Simulation summary

Task: estimate the r²SCAN result for a neutral magnesium monovacancy in Rb2MgCl2Br2 (space group I4/mmm, No. 139) (35 atoms per supercell).
Answer: average outward displacement of the defect's nearest neighbors 0.114 Å and max. displacement of host atoms 0.144 Å

Task: estimate the HISS result for titanium(I) fluoride (TiF) (space group R-3m, No. 166).
Answer: calculated electronic band gap 0.00 eV

Q: What does GGA-PBEsol give for Y6N5F (space group C2/m, No. 12)?
A: The V/N is 14.3 Å^3/atom.

Task: estimate the HISS result for In substituting for Al in ZrRhAl2 (space group P4/mmm) (1 in 16).
Answer: near-Fermi-level density of states (DOS, window half-width ≈ 0.4 eV) 0.421 states/eV per atom

Task: estimate the MACE-MPA-0 (machine-learned potential) result for NbRuCo (space group P6_3/mmc, No. 194).
Answer: elastic constant C44 95.55 GPa, ν (Hill average) 0.312, vL (polycrystal) 6.456 km s⁻¹, shear sound speed (polycrystalline) 3.372 km s⁻¹ and θD from elastic constants 465.1 K

Task: estimate the r²SCAN+rVV10 result for tellurium replacing selenium (site 2 of 5) in ordered ZrSnS1.5Se2.5 (space group P3m1, No. 156) (sublattice concentration 1/20) (remark: doubtful).
Answer: unit-cell parameter c 24.47 Å

Task: estimate the GGA-PBEsol result for the (1 1 0) MgHf2In3 surface (space group P4/mmm, No. 123) (6.6 Å thick).
Answer: specific surface energy 1.21 J m⁻²

Task: estimate the r²SCAN result for Ti3ZrO8 (space group I-42m).
Answer: V/N 10.3 Å^3/atom

Task: estimate the SevenNet-0 (machine-learned potential) result for CuTiGe (space group I4/mmm, No. 139).
Answer: elastic constant C44 18.65 GPa, ν (Hill average) 0.379, vL (polycrystal) 4.638 km s⁻¹, shear sound speed (polycrystalline) 2.050 km s⁻¹ and θD from elastic constants 279.6 K

Task: estimate the GGA-PBEsol result for Se substituting for O in CaCu3Sn4O12 (space group Im-3) (1 in 24).
Answer: total spin magnetic moment of the cell 5.986 μB and maximum spin magnetic moment on a single atom 0.606 μB

Task: estimate the PET-OMAD-S+D3(BJ) (machine-learned potential) result for ordered Al0.25Ga0.75Te0.25S0.5Se0.25 (space group Cm, No. 8).
Answer: ΔHf -0.56 eV per atom

Task: estimate the r²SCAN result for MnPdCoNi5 (space group Amm2, No. 38).
Answer: mass per unit volume 9.219 g/cm3, mean NN distance 2.492 Å, lattice parameter a 4.127 Å, b-axis length 5.092 Å, unit-cell parameter c 8.808 Å and average distance from Ni to its 12 nearest neighbors 2.535 Å